DFT results

* tetragonal La1 Na1 O4 Ti1 (space group P4/nmm): DFT (r2SCAN) bulk modulus 123 GPa
* cubic Ca3 Ge1 N1 (space group Pm3̄m): DFT (PBEsol) bulk modulus 60 GPa